| formula | symmetry | method | result |
|---|---|---|---|
| CsAmSe2 | #166 | r²SCAN+rVV10 | states at the Fermi level 0.66 per eV per atom |
| W5Mo | #65 | r2SCAN meta-GGA | states at the Fermi level per eV per atom of its element (W 5d) 0.35; states at the Fermi level per eV per atom of its element (Mo 4d) 0.47 |
| Mn6Sn2CN | #123 | r2SCAN meta-GGA | states at Fermi level with spin-orbit coupling 0.34 per eV per atom |
| CaMg15 | #187 | r2SCAN meta-GGA | mean Bader charge (Ca) 1.14 e; mean Bader charge (Mg) -0.08 e |